[r2SCAN] NaCl-type CaTe, (100) surface: specific surface energy = 0.3 J/m2
[r2SCAN+U] calcium vanadium oxide CaV2O4 (Fddd, #70): net magnetic moment μ = 0.0 μB/atom
[r2SCAN] vasilite (Pd16S7), (110) surface (remark: on the Pd side of (110), next to Pd): activation barrier E_a for dissociative adsorption of H2O(g) calculated with the r2SCAN functional = 0.15 eV, DFT-r2SCAN reaction barrier for H2O dissociation from the adsorbed molecular precursor = 1.05 eV, energy of the H2O dissociation transition state with the r2SCAN functional = 0.151 eV, adsorption energy ΔE_ads of H2O dissociated into neighboring fragments, calculated with r2SCAN = -0.64 eV
[PBEsol] titanium boride Ti3B2 (P4/mbm, #127), (111) surface: vacuum work function = 3.7 eV